* hexagonal La2O3 (#164), (N_O–Zr_La) defect complex, charge +1, spin 1/2, on the O site with 6 La at a mean 2.73 Å, about C1 symmetry, nucleus: La with 6 O at 2.36 to 2.76 Å and 1 N at 2.81 Å, 2.81 Å from the atom with the most spin: PBEsol on HSE06 geometries (remark: this charge is never the stable one; the isotropic part lacks core polarization) ¹³⁹La Fermi contact hyperfine coupling 3.49 MHz, anisotropic ¹³⁹La hyperfine coupling constant b (A∥ = a + 2b) 13.5 MHz